## F_O in a-InGaZnO4, charge -1, as a fluoride ion, with two electrons trapped near it, with F bonded to Ga at 2.00 Å, In at 2.15 Å
DFT (r2SCAN) results
remark: a learned potential made the glass; in a larger cell the conduction band may take its electrons
ω_max of the defect (harmonic, host fixed): 357 cm⁻¹
atoms-in-molecules (AIM) charge on that fluorine atom: -0.79 e

## SiOCH model surface of methylated a-SiO2 (2.8 Si-CH3/nm², 1.4 OH/nm²), reaction Ru(chd)(CO)3 → Ru(chd)(CO)2* + CO (Ru(chd)(CO)3 = tricarbonyl(1,3-cyclohexadiene)ruthenium), A = 1.45 nm², P = 10 Pa
transition-state theory on optB88-vdW//r²SCAN+rVV10 results
remark: r2SCAN+rVV10 missed its lab check on sticking probabilities; one patch of a glass that a learned potential made; the slab may have a lower form; with estimated vibrations
Arrhenius activation energy referenced to the adsorbed state at 250 °C: 1.48 eV
log10 k_fwd (k_fwd in s⁻¹, adsorbed reactant) at 250 °C: -1.4
log10 of the reverse rate constant in s⁻¹ at 250 °C: 10.2
log10 of the reaction probability at 250 °C: -12.6